First-principles data

W<sub>2</sub>HfSi<sub>2</sub>C<sub>5</sub> (P3m1); r2SCAN+SOC; N(E) within ~0.2 eV of E<sub>F</sub> 0.465 states/eV per atom